Q: What does LAK on r2SCAN geometries give for an In atom (neighbours O at 2.09, 2.13, 2.18, 2.18, 2.19 and 2.19 Å; nearest metal Zn at 2.96 Å; 4.18 Å from the defect) at interstitial H (charge 0; as H on metal; nearest metals Zn at 1.7 Å, Zn at 1.8 Å, Ga at 2.6 Å, Ga at 3.3 Å and Zn at 3.3 Å) in a-InGaZnO4 at a low density of 5.53 g/cm³ (remark: a learned potential made the glass; this form is never the stable one in HSE06)?
A: The s-projected atomic spin population (PAW sphere) is -0.003 electrons, the p-orbital spin population in the atom's PAW sphere is 0.001 electrons and the d-orbital spin population in the atom's PAW sphere is 0.005 electrons.